{"compound": "trititanium aluminide", "space_group": "P6₃/mmc", "system": "Rh dopant on a Ti site, 1 in 18", "method": "rev-vdW-DF2", "remark": "doubtful: it includes the strain energy of another functional's geometry", "substitution energy [eV]": -0.58}
{"compound": "europium hydride chloride", "space_group": "P4/nmm", "system": "La dopant on a Eu site, 1 in 8", "method": "BEEF-vdW", "remark": "doubtful: it includes the strain energy of another functional's geometry", "substitution energy [eV]": 1.09}
{"compound": "Y2Pt3AlGe4", "space_group": "P-4m2", "system": "In substituting for Ge (site 3 of 3), 1 in 16", "method": "r2SCAN", "substitution energy [eV]": 0.87}
{"compound": "copper palladium nitride", "space_group": "Pm3̄m", "system": "C dopant on a N site, 1 in 8", "method": "PET-OMAD-S (machine-learned potential)", "substitution energy [eV]": 0.77}
{"compound": "Ni5SnGe", "space_group": "P4/mmm", "system": "Sb substituting for Ge, 1 in 4", "method": "PET-MAD-S 1.6 (machine-learned potential)", "substitution energy [eV]": 0.72}
{"compound": "scandium monosulfide", "space_group": "P6₃/mmc", "system": "Y dopant on a Sc site, 1 in 18", "method": "PBEsol", "substitution energy [eV]": 0.11}
{"compound": "RhP3", "space_group": "Im-3", "system": "Ru substituting for Rh, 1 in 8", "method": "OFR2", "remark": "doubtful: it includes the strain energy of another functional's geometry", "substitution energy [eV]": 0.40}
{"compound": "Hf₃CSb", "space_group": "Cmcm", "system": "O dopant on a C site, 1 in 6", "method": "HSE06", "substitution energy [eV]": -2.22}
{"compound": "A15 Mo₃Al", "space_group": "Pm3̄n", "system": "Bi dopant on a Mo site, 1 in 24", "method": "r2SCAN", "substitution energy [eV]": 4.09}
{"compound": "Sc₂AgGa", "space_group": "P4/mmm", "system": "Sn dopant on a Ga site, 1 in 8", "method": "PET-MAD-S 1.6 (machine-learned potential)", "substitution energy [eV]": 0.23}
{"compound": "AgCu₇", "space_group": "Fmmm", "system": "Au dopant on an Ag site, 1 in 4", "method": "vdW-DF2", "substitution energy [eV]": -0.39}
{"compound": "Y₅Pt₂Ag", "space_group": "Fmmm", "system": "Ir dopant on a Pt site, 1 in 8", "method": "SevenNet-0 (machine-learned potential)", "remark": "doubtful: it relaxed to a cell whose proportions differ from the given one's by over 8%", "substitution energy [eV]": 0.52}
{"compound": "manganese dicyanamide", "space_group": "P4₂/mnm", "system": "P dopant on a N site (next to 1 C), 1 in 24", "method": "mBEEF", "remark": "not the ground state; doubtful: it includes the strain energy of another functional's geometry", "substitution energy [eV]": 1.63}
{"compound": "TaMo₃Se₆Te₂", "space_group": "P3m1", "system": "Sc dopant on a Mo site (site 2 of 3), 1 in 9", "method": "rVV10", "substitution energy [eV]": -0.98}
{"compound": "L1₂-ordered Pt₃Ag", "system": "Mg dopant on a Pt site, 1 in 24", "method": "MACE-MPA-0 (machine-learned potential)", "substitution energy [eV]": -1.99}
{"compound": "ordered Sn₀.₂₅Ge₀.₇₅", "space_group": "I4̄2d", "system": "Sb dopant on a Sn site, 1 in 8", "method": "MS-B86bl", "remark": "doubtful: it includes the strain energy of another functional's geometry", "substitution energy [eV]": 0.51}